Simulation summary

According to Boltzmann equation in the hybrid HSE06, with La's mass set to 40.1, La₂Be₂O₅ in No. 15 (temperature: 300, mass of: La, mass: 40.1) has a share of the lattice thermal conductivity that is tunnelling between modes at 300 K by the Boltzmann equation in HSE06, with one element's mass changed of 28.20 %, a share of the heat-carrying phonons' scattering that is by four-phonon collisions at 300 K by the Boltzmann equation in HSE06, with one element's mass changed of 19.4 %, a free path beyond which half of the heat is carried at 300 K by the Boltzmann equation in HSE06, with one element's mass changed of 2.5 nm, a lattice thermal conductivity along a at 300 K by the Boltzmann equation in HSE06, with one element's mass changed of 3.27 W/(m K), a lattice thermal conductivity along b at 300 K by the Boltzmann equation in HSE06, with one element's mass changed of 2.93 W/(m K) and a lattice thermal conductivity along c at 300 K by the Boltzmann equation in HSE06, with one element's mass changed of 3.10 W/(m K).